formula	case	method	remark	lg θ<sub>eq</sub> for molecular adsorption at 250 °C, with no reactions considered
clean W(110)	tetrakis(dimethylamido)molybdenum adsorbed on a full inhibitor layer of acetylacetone (enol) (bound by Hacac → C5H7O2* + ½ H2; 2.7 per nm²), 1.48 nm² slab cell, gas phase at 10 Pa	transition-state theory on rev-vdW-DF2//r²SCAN+rVV10	not checked against measurements; with estimated vibrations	-9.3